Computed values

- K2NaLaF6 in I4/m, -1.5% biaxial strain in the (001) plane: DFT-PBEsol (remark: doubtful) hole effective mass (harmonic mean over directions) 3.473 m_e
- BaSP2O8 in C2/m: DFT-PBEsol (remark: doubtful) hole effective mass (harmonic mean over directions) 2.494 m_e
- HgCoC4N4Se4 in I-4: DFT-r2SCAN (remark: doubtful) hole effective mass (harmonic mean over directions) 1.812 m_e
- BaB2O3F2 in P31m, using the PbB2O3F2 cell parameters: r2SCAN+rVV10 hole effective mass (harmonic mean over directions) 1.877 m_e
- Cu2ZnGa2S5 in Cm, (010) in-plane biaxial strain of +2.4%: DFT-PBEsol hole effective mass (harmonic mean over directions) 0.713 m_e, strain energy 9.814 meV atom⁻¹, average in-plane stress (tensile positive) 3.591 GPa
- B2 strontium sulfide: DFT-r2SCAN hole effective mass (harmonic mean over directions) 0.453 m_e
- CdIn2SiO6 in R3: DFT-r2SCAN (remark: doubtful) hole effective mass (harmonic mean over directions) 2.642 m_e
- HAlSeO5 in C2/c, using the HAlSO5 cell parameters: DFT-r2SCAN (remark: doubtful) hole effective mass (harmonic mean over directions) 2.892 m_e
- C26H10F2N4S2 in P-1, under 1 GPa: HLE17 (remark: doubtful) hole effective mass (harmonic mean over directions) 1.926 m_e
- In6S2OSe6 in Imm2: HLE16 (remark: doubtful) hole effective mass (harmonic mean over directions) 3.494 m_e
- CaAu2SiSe4 in I222: DFT-PBEsol (remark: doubtful: it relaxed to a cell whose proportions differ from the given one's by over 8%) hole effective mass (harmonic mean over directions) 0.508 m_e
- C6H6Te6 in P2_1/c: PBEsol+D3 (remark: doubtful) hole effective mass (harmonic mean over directions) 1.254 m_e